Simulation summary

Within PBE0-D3(BJ)//ωB97X-D3(BJ), the gas-phase dissociative ionization e⁻ + Cu(acac)(PH3) → Cu(PH3)⁺ + acac + 2 e⁻ (acac: acetylacetonato) (remark: not checked against measurements) is found to have a thermochemical threshold energy at 0 K of 10.05 eV.
surface decomposition of SiCl$_{2}$F* to SiClF* + Cl* on the Si termination of tetragonal-phase MoSi$_{2}$(112) was studied in harmonic transition-state theory on rev-vdW-DF2 (remark: this method missed its lab check on barriers; the saddle has no imaginary mode on a rigid slab), where its log10 of the forward rate constant in s⁻¹ (200 °C) equals 10.6, its log10 of the forward rate constant in s⁻¹ (300 °C) equals 10.9, its log10 of the forward rate constant in s⁻¹ (400 °C) equals 11.2 and its log10 of the backward rate constant in s⁻¹ (300 °C, per site at unit coverages) equals 8.8.
An O atom (bonded to 3 In; 3.20 Å from the defect) at an O vacancy holding one H (charge +1; as H on metal; the missing O was bonded to 3 In and 1 Zn; nearest metals In at 2.0 Å, Zn at 2.5 Å, In at 2.6 Å, In at 2.8 Å and In at 3.0 Å) in amorphous In-Zn oxide (In:Zn = 5:1) was studied in HSE06 on r2SCAN geometries (remark: such values missed their lab check; a learned potential made the glass), where its quadrupole coupling C_Q of ¹⁷O equals 5.33 MHz.
wurtzite Zn0.67Mg0.33O with Ga on 12.5% of the cation sites and compensating vacancies on 6.25% of the cation sites (stress-free, one quasi-random Zn23Mg16Ga6O48 cell, uniform polarization reversal through the layered hexagonal structure) was studied in LDA (remark: not checked against measurements), where its switching barrier equals 25.4 meV per formula unit and its energy of the reversed state relative to the start, with the dopants left in place equals 15.4 meV per formula unit.
The reaction Hf(NMe2)4 → C8H23HfN4* + H* (by C-H scission; Hf(NMe2)4 = tetrakis(dimethylamido)hafnium) at a full inhibitor layer of butanoic acid (bound by nPrCOOH → C4H7O2* + ½ H2; 6.3 per nm²), less one molecule per cell, on clean (0001) facet of Ru (1.57 nm² supercell, gas pressure 10 Pa) was studied in transition-state theory on optB88-vdW//r2SCAN+rVV10 (remark: not checked against measurements; a product has no bond to the surface, and might desorb; assumes that the H is carried off; with estimated vibrations), where its log10 of the net rate per site in s⁻¹, ignoring competing reactions (150 °C) equals -24.3, its log10 of the net rate per site in s⁻¹, ignoring competing reactions (250 °C) equals -20.9 and its log10 of the net rate per site in s⁻¹, ignoring competing reactions (350 °C) equals -18.6.
Within PBEsol, rock-salt ZnO (stress-free, space group Fm-3m, pseudocubic axes a ≤ b ≤ c) (remark: the same calculation in r2SCAN+rVV10 missed its lab check; the relaxation didn't fully converge; the gap is narrow, which makes responses unsure) is found to have a soft-mode share of the ionic permittivity along a of 1, a soft-mode share of the ionic permittivity along b of 1 and a soft-mode share of the ionic permittivity along c of 1.
Within r2SCAN+rVV10, the band of the symmetric C-H stretch of CH3 bonded to C (one mode per cell) at the reacting site after the step O-H* + Si(nPr)(OMe)3 → O-Si(nPr)(OMe)2* + MeOH on a-SiO$_{2}$ surface at a coverage of 4.1 OH/nm² (1.5 nm² supercell) (remark: not checked against measurements; one small patch, and a learned potential made the glass; the product may have lower forms) is found to have an infrared intensity (per cell, field normal to the surface) of 20 km/mol.
the reactant complex of the gas-phase ligand exchange Rh(acac)(cod) + Al(CH3)3 → Rh(CH3)(cod) + Al(acac)(CH3)2 (singlet; acac: acetylacetonate, cod: 1,5-cyclooctadiene) was studied in ωB97X-D3(BJ), where its Rh-O distance (bond that the reaction breaks) equals 2.10 Å, its Rh-O Mayer bond order (bond that the reaction breaks) equals 0.53, its Al-C distance (bond that the reaction breaks) equals 1.98 Å, its Al-C Mayer bond order (bond that the reaction breaks) equals 1.03, its Rh-C distance (bond that the reaction forms) equals 3.11 Å and its Rh-C Mayer bond order (bond that the reaction forms) equals 0.06.
Interstitial H next to interstitial O in InGaZnO4 (space group P2/m) (with its cations ordered, net spin 1 μB at charge 0 and 0 μB at charge -1) was studied in DD-r2SCAN (remark: one charge is never the lowest (negative U)), where its mass-weighted displacement ΔQ between the charge states (0/-1) equals 6.09 amu^½ Å and its largest displacement of an atom between the charge states (0/-1) equals 0.59 Å.
Within HISS, interstitial H near the Si(001)/Si$_{3}$N$_{4}$ interface (0.3 Å into the Si from interface 2, bonded to 1 N at charge +1, bonded to 1 N at charge -1) (remark: one site in one model; one charge is only metastable; the H stays a proton, with its electrons on the stack's own atoms; the same calculation in HSE06 missed its lab check) is found to have a transition level above valence band of Si (0/-1) of 1.53 eV.
the TaCl$_{3}$ + O⁺ + 2e⁻ channel in the electron ionization of gas-phase TaOCl$_{3}$ was studied in ωB97M-V//ωB97X-D3(BJ) (remark: not checked against measurements; a ground state's spin is unsure; spin-contaminated), where its thermochemical threshold energy at 0 K equals 21.69 eV.
A Zn atom (bonded to 5 O at 1.99 to 2.28 Å) in amorphous In-Ga-Zn oxide (In:Ga:Zn = 5:1:3) (defect-free, quenched sample 1) was studied in r2SCAN (remark: such values missed their lab check; a learned potential made the glass), where its quadrupole coupling C_Q of ⁶⁷Zn equals 17.6 MHz and its field-gradient asymmetry η equals 0.26.
Within HSE06-D3(BJ)//r2SCAN+rVV10, the reaction CH3* + H* → CH4(g) (recombinative desorption) at two neighbouring atoms of a step's edge (Si-CH3 and Ge-H) on otherwise H-saturated Si(001)(2×1) containing SB steps without rebonding (surface cell area 4.73 nm²) (remark: not checked against measurements; a state with two lone dangling bonds may have a lower, spin-polarized form; its electronic state is in doubt) is found to have a reaction energy (to the separated products) of 1.74 eV, a reaction energy (to the adsorbed products, before desorption) of 1.56 eV and a desorption energy of the gaseous product of 0.18 eV.
Within r2SCAN on HSE06 geometries, the N-O pair (N$_{C}$–O$_{C}$) in 4H-SiC (space group P6$_{3}$mc, #186) (4H polytype, charge 0, spin 1/2, on the hexagonal site of C and the quasi-cubic site of C, about Cs symmetry, nucleus: Si with 4 C at 1.87 to 1.90 Å, 3.1 Å from the atom with the most spin, mean of 2 alike) (remark: this charge is never the stable one) is found to have a net spin on the atom (in its Voronoi cell) of 0.010 electrons.
Within rev-vdW-DF2, SiIN(C(CH$_{3}$)(NCH$_{3}$))(CH$_{3}$)(ad) on the (100) face of delta-phase Ni$_{2}$Si ending in a layer of Ni (b axis shortest, c axis longest) (remark: an adsorbate has partly split) is found to have a net Bader charge on the adsorbate of 0.22 e, a work function change on adsorption (one adsorbate per 1.05 nm²) of -1.22 eV and a highest harmonic wavenumber of the adsorbate of 3073 cm-1.
Within PBE0-D3(BJ)//ωB97X-D3(BJ), gaseous WMe4 (name: tetramethyltungsten) (remark: not checked against measurements) is found to have a vertical ionization energy of 6.82 eV, an adiabatic ionization energy of 6.53 eV, an adiabatic electron affinity of -0.04 eV and an anion vertical detachment energy of 0.60 eV.
Within PBE0-D3(BJ)//ωB97X-D3(BJ), gaseous Cr(PF3)3 (name: tris(trifluorophosphine)chromium) (remark: not checked against measurements; a ground state's spin is unsure) is found to have a vertical ionization energy of 7.19 eV, an adiabatic ionization energy of 6.02 eV, a vertical electron affinity of 1.50 eV, an adiabatic electron affinity of 1.86 eV and an anion vertical detachment energy of 2.26 eV.
the gas-phase silylation Ir(MeCp)(chd) + SiH4 → Ir(SiH3)(chd) + MeCpH (MeCpH: 1-methylcyclopentadiene, chd: 1,3-cyclohexadiene) was studied in ωB97X-D3(BJ), where its Ir-Si distance (new bond in the first product) equals 2.38 Å, its Ir-Si Mayer bond order (new bond in the first product) equals 0.99, its Hirshfeld charge on the Ir in the first product equals 0.13 e, its H-C distance (new bond in the second product) equals 1.11 Å and its H-C Mayer bond order (new bond in the second product) equals 0.92.
an isolated pair of neutral H and C atoms (lowest electronic state found, spin-unrestricted) was studied in scalar-relativistic r2SCAN, where its expectation value of S² (0.25 Å apart) equals 3.75, its expectation value of S² (0.3 Å apart) equals 3.75, its expectation value of S² (0.35 Å apart) equals 3.75, its expectation value of S² (0.4 Å apart) equals 3.75, its expectation value of S² (0.45 Å apart) equals 3.75 and its expectation value of S² (0.5 Å apart) equals 3.75.
Gd-doped tetragonal (P42/nmc) Hf$_{0.5}$Zr$_{0.5}$O$_{2}$ with Gd on 6.25% of cation sites and compensating vacancies on 1.56% of O sites (polar-phase (001) in-plane lattice, ε$_{∥}$ = +1%, this phase in its lowest-energy epitaxial orientation, single quasirandom Hf$_{15}$Zr$_{15}$Gd$_{2}$O$_{63}$ supercell) was studied in r2SCAN+rVV10 (remark: the tetragonal cell is distorted, and is tetragonal only on average), where its effective coordination number of Gd equals 7.5, its mean bond length of Gd equals 2.359 Å, its effective coordination number of Hf equals 6.3, its mean bond length of Hf equals 2.129 Å, its effective coordination number of Zr equals 6.1 and its mean bond length of Zr equals 2.135 Å.
Within PBEsol on r2SCAN+rVV10 geometries, a free-standing (100) slab of tetragonal (P42/nmc) ZrO$_{2}$ with 8 cation layers (indexed in a 3.6 × 3.6 × 5.2 Å basis, double-sided NH$_{3}$ adsorption, 1 per side per 37 Å² cell) (remark: not checked against measurements; it may have no barrier to the lower form; rough, as the bare film leaves this phase; only metastable) is found to have an energy change from the bare film (per NH3 taken up, negative if favorable) of -0.520 eV.
Within harmonic transition-state theory on r2SCAN+rVV10//rev-vdW-DF2, HCHO* ⟶ CH$_{2}$* + O* at the Si-terminated (011) facet of RhSi (MnP structure type, lattice constants b < a < c) (remark: the same calculation in rev-vdW-DF2 missed its lab check on barriers) is found to have a log10 of the forward rate constant in s⁻¹ (200 °C) of -0.5, a log10 of the forward rate constant in s⁻¹ (300 °C) of 1.9, a log10 of the forward rate constant in s⁻¹ (400 °C) of 3.6, a log10 of the backward rate constant in s⁻¹ (300 °C, per site at unit coverages) of 4.6 and a log10 of the reaction probability per collision from the gas (300 °C) of -0.2.
Within ωB97X-D3(BJ), gaseous ZnCl(dmae)⁻ (doublet, anion of: chloro(2-dimethylaminoethoxo)zinc) is found to have a Zn-Cl distance of 2.353 Å, a Zn-O distance of 1.954 Å, a Zn-N distance of 2.316 Å, a Cl-Zn-N angle of 95 degrees, a Cl-Zn-O angle of 114 degrees and a N-Zn-O angle of 81 degrees.
The etch step *ReF3 + *F → ReF4(g) (the Re is an adatom, and takes F from the terrace) on Re(0001) with 8.6 F/nm² on the terrace (surface unit cell of 1.05 nm²) was studied in rev-vdW-DF2//r2SCAN+rVV10 (remark: not checked against measurements), where its reaction energy (to the adsorbed products, before desorption) equals -0.12 eV.
the gas-phase dissociative electron attachment e⁻ + MoCp(NO) → MoCp⁻ + NO was studied in r2SCAN-D4//ωB97X-D3(BJ) (remark: not checked against measurements; a ground state's spin is unsure), where its thermochemical threshold energy at 0 K equals 2.71 eV.
Within transition-state theory on r2SCAN+rVV10, the reaction MoOCl4 → MoOCl3* + Cl* at a full inhibitor layer of aniline (bound by aniline → C6H6N* + ½ H2; 2.6 per nm²) on clean (110) facet of Mo (1.54 nm² supercell, gas pressure 10 Pa) (remark: not checked against measurements; each molecule is taken to wait as the bound ion; from a constrained structure, not a true saddle; the adsorbed precursor is ionized, so this holds only at about one per cell; the inhibitors move aside, over an unknown barrier; the top may be a constrained point on the way into the layer; with estimated vibrations) is found to have a log10 of the prefactor of the reaction from the adsorbed state in s⁻¹ (400 °C) of 12.6 and a log10 of the rate constant of the reaction from the adsorbed state in s⁻¹ (400 °C) of -2.5.
Within r2SCAN on r2SCAN+rVV10 geometries, the reaction Si-H + CH3OH → Si-OCH3 + H2 of one molecule with one Si-H bond in hydrogenated silicon nitride glass (SiN:H, H atomic fraction 20%) represented by Si$_{44}$N$_{62}$H$_{26}$ (at one 1.47 Å Si–H bond selected for a low transition-state energy, attacked Si coordinated by 1 H and 3 N, leaving H by 1 Si) (remark: not checked against measurements; the glass is a bond-switching model) is found to have an energy of the molecule beside the bond before it reacts (relative to the free gas and the empty glass) of -0.56 eV.
Within r2SCAN, a Zn atom (bonded to 4 O; 3.10 Å from the defect) at interstitial H (charge -1; as H on metal; nearest metals In at 1.8 Å, In at 2.3 Å, Zn at 2.4 Å, Zn at 3.0 Å and Zn at 3.1 Å) in In-Ga-Zn oxide (amorphous, 2:1:1 metal atomic ratio) (remark: such values missed their lab check; a learned potential made the glass; usually not the lowest form at this charge) is found to have a quadrupole coupling C_Q of ⁶⁷Zn of 20.6 MHz and a field-gradient asymmetry η of 0.55.
The reaction O-[C3H9Si]* + Hf(NMe2)4 → O-Hf(NMe2)3* + [C3H9Si]NMe2 (Hf(NMe2)4 = tetrakis(dimethylamido)hafnium) at a full inhibitor layer of (dimethylamino)trimethylsilane (bound by SiMe3(NMe2) + H* → SiC3H9* + C2H7N; 2.7 per nm²) on a-MoO$_{3}$ surface (4.1 OH nm⁻²) representing the native oxide of molybdenum (1.46 nm² supercell, gas pressure 10 Pa) was studied in transition-state theory on rev-vdW-DF2//r2SCAN+rVV10 (remark: not checked against measurements; a structure isn't fully relaxed; from a constrained structure, not a true saddle; its electronic state is in doubt; one patch of a glass that a learned potential made; with estimated vibrations), where its log10 of the net rate per site in s⁻¹, ignoring competing reactions (150 °C) equals -24.0, its log10 of the net rate per site in s⁻¹, ignoring competing reactions (250 °C) equals -20.1 and its log10 of the net rate per site in s⁻¹, ignoring competing reactions (350 °C) equals -17.4.
Within B2GP-PLYP-D3(BJ)//ωB97X-D3(BJ), the F-loss channel forming HfCl⁻ in DEA to gaseous HfFCl (remark: not checked against measurements) is found to have a thermochemical threshold energy at 0 K of 6.49 eV.
the protonolysis reaction ScCl$_{3}$ + CH$_{3}$CH(CH$_{3}$)OH → Sc(CH$_{3}$CH(CH$_{3}$)O)Cl$_{2}$ + HCl in the gas phase was studied in PW6B95-D3(BJ)//ωB97X-D3(BJ) (remark: the same calculation in ωB97M-V missed its lab check on transition metals' reaction enthalpies), where its reaction enthalpy at 298 K equals 8.5 kJ/mol.
The band of the Si-O stretch of OH bonded to Si (mixed with the antisymmetric Si-N stretch of NH bonded to two Si; motion of the slab's own bonds; 15 modes per cell) on β-Si3N4(0001) with 6.0 OH and 6.0 NH per nm² (1.5 nm² cell) was studied in r2SCAN+rVV10 (remark: such values missed their lab check in r2SCAN+rVV10), where its harmonic wavenumber of the band's lowest mode equals 880 cm-1, its harmonic wavenumber of the band's highest mode equals 952 cm-1, its harmonic wavenumber (as seen by a field normal to the surface) equals 948 cm-1 and its harmonic wavenumber (as seen by a field parallel to the surface) equals 928 cm-1.